DFT results

| compound | space group | method | enthalpy of formation [eV per atom] |
|---|---|---|---|
| KInB2N2 | P-3m1 | DFT (r2SCAN) | -1.0 |
| Ba2Mg2Zn2B3As4N3 | P-1 | DFT (r2SCAN) | -1.1 |
| Hf5BN3 | P3m1 | DFT-PBEsol | -1.4 |
| Ra2P2S6 | R-3m | r2SCAN+rVV10 | -1.4 |